| Compound | Symmetry | Functional | Result |
|---|---|---|---|
| orthorhombic Ba₃ThSe₇ | Imm2 | r2SCAN + spin-orbit coupling | spin-splitting energy ΔE (VB) 71 meV; SOC-induced conduction-band spin splitting 0.00 meV; spin-splitting coefficient α for conduction electrons 0.06 eV Å |
| C2H4CdN8O2 | P-1 | r2SCAN + spin-orbit coupling | spin-splitting energy ΔE (VB) 0.00 meV; linear spin-splitting coefficient for holes 0.00 eV Å; SOC-induced conduction-band spin splitting 0.00 meV; spin-splitting coefficient α for conduction electrons 0.00 eV Å |
| monoclinic Bi₆MgO₇(PO₄)₂ | C2 | r2SCAN + spin-orbit coupling | spin-splitting energy ΔE (VB) 2 meV; SOC-induced conduction-band spin splitting 27 meV; spin-splitting coefficient α for conduction electrons 0.15 eV Å |
| monoclinic KBa₂ReN₄ | P2₁ | r2SCAN + spin-orbit coupling | spin-splitting energy ΔE (VB) 11 meV; SOC-induced conduction-band spin splitting 0.00 meV; spin-splitting coefficient α for conduction electrons 0.06 eV Å |